First-principles data

crystal, symmetry, method, mixing enthalpy with respect to C2/m Ni5Si and C2/m Ni5Ge [meV per atom], isotropic Poisson ratio (VRH), longitudinal wave speed c_L in a polycrystal [km s⁻¹], polycrystalline shear wave velocity [km s⁻¹], θ_D^el [K]
ordered Ni5Si0.5Ge0.5, "P-1, triclinic", PBEsol, 1.090, 0.344, 6.112, 2.981, 454.6